Simulation summary

* Br-terminated Ge(111) (one Br per surface Ge atom), etch step (*Ge)3GeBr + H(g) → (*Ge)2GeHBr + *Ge• (H• breaking the Ge-Ge back bond), in-plane cell area of 1.25 nm²: transition-state theory on HSE06-D3(BJ)//r²SCAN+rVV10 with a ωB97M-V cluster correction (remark: r2SCAN+rVV10 missed its lab check on barriers; a lower path may exist; for an etchant aimed at that atom, though a free one may go elsewhere; semilocal DFT tends to lower or remove radicals' barriers; the saddle may be that of another motion) log10 of the rate of crossing the barrier in s⁻¹ (from the gas at 1 Torr, per free site, 25 °C) -0.3, log10 of the rate of crossing the barrier in s⁻¹ (from the gas at 1 Torr, per free site, 250 °C) 2.1, log10 of the rate of crossing the barrier in s⁻¹ (from the gas at 1 Torr, per free site, 600 °C) 3.4
* β-Si3N4(0001) surface with 6.0 NH2/nm² and 6.0 NH/nm², reaction N-SiH2Cl* + H → N-SiH2* + HCl (ligand's removal by a hydrogen atom; following N-H* + SiH2Cl2 → N-SiH2Cl* + HCl; the grafted Si is bonded to one NH of the surface), surface supercell of 1.50 nm²: transition-state theory on ωB97M-V//r²SCAN+rVV10 with a CCSD(T) cluster correction (remark: not checked against measurements; a lower path may exist) log10 of the rate of crossing the barrier in s⁻¹ (from the gas at 1 Torr, per free site, 100 °C) -7.4, log10 of the rate of crossing the barrier in s⁻¹ (from the gas at 1 Torr, per free site, 200 °C) -4.6, log10 of the rate of crossing the barrier in s⁻¹ (from the gas at 1 Torr, per free site, 300 °C) -2.9, log10 of the rate of crossing the barrier in s⁻¹ (from the gas at 1 Torr, per free site, 400 °C) -1.6